Computed values

r2SCAN, against HSE06's band edges gives interstitial H (H$_{i}$) in tetragonal NbScSi$_2$O$_8$ (I-4m2, No. 119) a donor level below the CBM of 0.88 eV, an energy separation between the deepest defect level and the nearest band edge of 0.88 eV and a formation energy of interstitial H⁺ with the Fermi level at the valence band maximum (H$_2$ gas reference) of -1.92 eV.

r2SCAN, against HSE06's band edges gives interstitial H (H$_{i}$) in tetragonal MgNa$_2$SbI (P4/nmm, No. 129) a donor level below the CBM of 1.05 eV, an acceptor ionization energy of 0.73 eV, an energy separation between the deepest defect level and the nearest band edge of 0.73 eV and a defect formation energy of interstitial hydrogen in the +1 charge state for E$_F$ at the top of the valence band of 1.09 eV.

r2SCAN, against HSE06's band edges predicts that interstitial Cu (Cu$_{i}$) in tetragonal Al$_2$SeO$_6$ (P4$_2$/mnm, No. 136) has a donor level below the CBM of 1.27 eV, an acceptor ionization energy of 2.58 eV and an energy separation between the deepest defect level and the nearest band edge of 1.65 eV.

r2SCAN, against HSE06's band edges gives interstitial F (F$_{i}$) in monoclinic AlSbO$_4$ (P2/c, No. 13) a donor level below the CBM of 1.86 eV, an acceptor ionization energy of 2.48 eV and an energy separation between the deepest defect level and the nearest band edge of 1.86 eV.

r2SCAN, against HSE06's band edges predicts that interstitial H (H$_{i}$) in trigonal Ge$_3$SiO (P3, No. 143) has a donor level below the CBM of 0.45 eV, an energy separation between the deepest defect level and the nearest band edge of 0.45 eV and a defect formation energy of interstitial hydrogen in the +1 charge state for E$_F$ at the top of the valence band of 1.07 eV.

r2SCAN, against HSE06's band edges predicts that interstitial H (H$_{i}$) in monoclinic AgSi$_2$P$_3$ (Cc, No. 9) has a donor level below the CBM of 0.06 eV, an acceptor ionization energy of 0.82 eV, an energy separation between the deepest defect level and the nearest band edge of 0.06 eV and a defect formation energy of interstitial hydrogen in the +1 charge state for E$_F$ at the top of the valence band of 0.82 eV.

r2SCAN, against HSE06's band edges predicts that interstitial H (H$_{i}$) in tetragonal CdCu$_2$SiTe$_4$ (I-4, No. 82) has a donor level below the CBM of 0.80 eV, an acceptor ionization energy of 0.41 eV, an energy separation between the deepest defect level and the nearest band edge of 0.41 eV and a defect formation energy of interstitial hydrogen in the +1 charge state for E$_F$ at the top of the valence band of 1.35 eV.

r2SCAN, against HSE06's band edges predicts that interstitial H (H$_{i}$) in hexagonal Mo$_3$Nb$_4$Rb$_4$O$_{14}$ (P-6, No. 174) has a donor level below the CBM of 1.31 eV, an acceptor ionization energy of 0.56 eV, an energy separation between the deepest defect level and the nearest band edge of 0.56 eV and a defect formation energy of interstitial hydrogen in the +1 charge state for E$_F$ at the top of the valence band of 2.01 eV.

r2SCAN+rVV10, against HSE06's band edges gives interstitial H (H$_{i}$) in rhombohedral Ge$_3$Ir$_2$Te$_3$ (R-3, No. 148) a donor level below the CBM of 0.73 eV, an acceptor ionization energy of 0.16 eV, an energy separation between the deepest defect level and the nearest band edge of 0.16 eV and a defect formation energy of interstitial hydrogen in the +1 charge state for E$_F$ at the top of the valence band of 1.10 eV.

r2SCAN, against HSE06's band edges gives a Ni-for-Cu substitution (Ni$_{Cu}$) in rhombohedral HfCu$_3$LiTeS$_3$ (R3m, No. 160) a donor level below the CBM of 1.93 eV, a dopant acceptor ionisation energy from the valence-band edge of 1.59 eV and an energy separation between the deepest defect level and the nearest band edge of 0.91 eV.

r2SCAN, against HSE06's band edges predicts that interstitial H (H$_{i}$) in tetragonal BeZnTe$_2$ (I-42d, No. 122) has a donor level below the CBM of 1.83 eV, an acceptor ionization energy of 0.97 eV, an energy separation between the deepest defect level and the nearest band edge of 0.97 eV and a defect formation energy of interstitial hydrogen in the +1 charge state for E$_F$ at the top of the valence band of 1.31 eV.

r2SCAN, against HSE06's band edges predicts that interstitial H (H$_{i}$) in tetragonal ZnCu$_2$SiSe$_4$ (I-4, No. 82) has a donor level below the CBM of 1.04 eV, an energy separation between the deepest defect level and the nearest band edge of 0.89 eV, an acceptor ionization energy of 0.89 eV and a defect formation energy of interstitial hydrogen in the +1 charge state for E$_F$ at the top of the valence band of 1.08 eV.

r2SCAN, against HSE06's band edges predicts that interstitial Ru (Ru$_{i}$) in rhombohedral AlTm$_3$O$_6$ (R-3, No. 148) (remark: 4f levels left out) has a donor level below the CBM of 2.15 eV, an energy separation between the deepest defect level and the nearest band edge of 2.27 eV and an acceptor ionization energy of 4.20 eV.

r2SCAN, against HSE06's band edges predicts that interstitial Cu (Cu$_{i}$) in hexagonal AlSi$_2$C$_2$N (P6$_3$mc, No. 186) has a donor level below the CBM of 1.03 eV and an energy separation between the deepest defect level and the nearest band edge of 1.03 eV.

r2SCAN, against HSE06's band edges predicts that a N-for-O substitution (N$_{O}$) in cubic ZrOS has a donor level below the CBM of 2.63 eV, an acceptor ionization energy of 0.91 eV and a N defect level depth (deepest level) of 0.91 eV.

r2SCAN, against HSE06's band edges gives interstitial H (H$_{i}$) in orthorhombic Be$_3$SeS$_2$ (Cmc2$_1$, No. 36) a donor level below the CBM of 2.55 eV, an acceptor ionization energy of 1.23 eV, an energy separation between the deepest defect level and the nearest band edge of 1.23 eV and a defect formation energy of interstitial hydrogen in the +1 charge state for E$_F$ at the top of the valence band of 1.50 eV.

r2SCAN, against HSE06's band edges gives a vanadium-for-Be substitution in monoclinic BeSi$_2$CN$_2$ (Cm, No. 8) a donor level below the CBM of 0.72 eV, an acceptor ionization energy of 3.70 eV and a V defect level depth (deepest level) of 1.00 eV.

r2SCAN, against HSE06's band edges gives interstitial Cl (Cl$_{i}$) in monoclinic Al$_3$YO$_6$ (C2/c, No. 15) a donor level below the CBM of 3.82 eV, an energy separation between the deepest defect level and the nearest band edge of 2.57 eV and an acceptor ionization energy of 2.57 eV.

r2SCAN, against HSE06's band edges predicts that a Sn-for-Bi substitution (Sn$_{Bi}$) in trigonal Bi$_2$SrO$_6$ (P-31m, No. 162) has a donor level below the CBM of 1.63 eV, an acceptor ionization energy of 1.31 eV and an energy separation between the deepest defect level and the nearest band edge of 1.31 eV.

r2SCAN, against HSE06's band edges gives a N-for-O substitution (N$_{O}$) in triclinic U$_2$Tl$_7$NaO$_{10}$ (P1, No. 1) a donor level below the CBM of 1.99 eV, an acceptor ionization energy of 0.71 eV and an energy separation between the deepest defect level and the nearest band edge of 0.71 eV.

r2SCAN, against HSE06's band edges gives interstitial H (H$_{i}$) in orthorhombic CuYBaS$_3$ (Cmcm, No. 63) a donor level below the CBM of 0.43 eV, an acceptor ionization energy of 1.69 eV and an energy separation between the deepest defect level and the nearest band edge of 0.43 eV.

a hydrogen-like model (on r2SCAN's band mass) gives a N-for-C substitution (N$_{C}$) in orthorhombic Ba$_2$C$_3$ (Pnnm, No. 58) (remark: a hydrogen-like estimate) a donor level below the CBM of 0.06 eV and an energy separation between the deepest defect level and the nearest band edge of 0.06 eV.

r2SCAN, against HSE06's band edges predicts that a P-for-S substitution (P$_{S}$) in monoclinic Ga$_4$CdS$_7$ (C2, No. 5) has a donor level below the CBM of 2.42 eV, an acceptor ionization energy of 1.34 eV, an energy separation between the deepest defect level and the nearest band edge of 1.34 eV, a photon energy at the acceptor emission maximum of 1.18 eV and a classical capture barrier of 0.57 eV.

r2SCAN, against HSE06's band edges predicts that a Mn-for-Fe substitution (Mn$_{Fe}$) in triclinic FeSi$_6$P$_4$ (P1, No. 1) has a donor level below the CBM of 0.60 eV, an acceptor ionization energy of 1.06 eV, an energy separation between the deepest defect level and the nearest band edge of 0.60 eV, a photon energy at the acceptor emission maximum of 0.61 eV and a classical capture barrier of 0.63 eV.